Computed values

Calculations on Re2NiO8 (space group C2/m, monoclinic) with r²SCAN+U+rVV10 yield a mean electron mass of 4.10 electron masses.

Calculations on Nd2ScSi2 (space group P4/mbm) with DFT-r2SCAN (remark: 4f levels left out) yield a calculated band gap of 0.00 eV.

Calculations on W2FeNaO8 (space group P2/c, monoclinic) with r²SCAN+U yield a field gradient Vzz (W) of 19.1 ×10²¹ V/m² and a field gradient's asymmetry (W) of 0.69.

Calculations on BaNiIn2 (space group Cmcm) with DFT-r2SCAN yield a field gradient Vzz (Ba) of 10.9 ×10²¹ V/m², a field gradient's asymmetry (Ba) of 0.56, a quadrupole coupling size (Ba) of 61.9 MHz, a highest NQR line (Ba) of 32.6 MHz, a field gradient Vzz (Ni) of -1.89 ×10²¹ V/m² and a field gradient's asymmetry (Ni) of 0.80.

With DFT-r2SCAN, we obtain for Sc3Fe2Sn4 (space group C2/m) an energy of formation of -0.36 eV per atom.

Calculations on Pa2N2Po (space group I4/mmm, tetragonal) with DFT-HSE06 yield a calculated band gap of 0.00 eV.

With DFT-r2SCAN, we obtain for ZnCu3Sr2Sb4 (space group P-4m2, tetragonal) a density of 6.62 g/cm³.

With DFT-r2SCAN, we obtain for In4Ir4Sr3 (space group I-43m, cubic) (remark: metallic, and in good metals electrons carry most of the heat) a bulk over shear modulus of 2.52, a longitudinal sound speed of 3.93 km/s, a transverse sound speed of 2.00 km/s, a mean sound speed of 2.24 km/s, a Debye temperature of 229 K and a minimum lattice thermal conductivity of 0.52 W/(m K).